Formula, Space group, System, Theory, Average distance from C to its 6 nearest neighbors [Å]
TaVCN, Pmm2, 2 + 2 superlattice, GGA-PBEsol, 2.163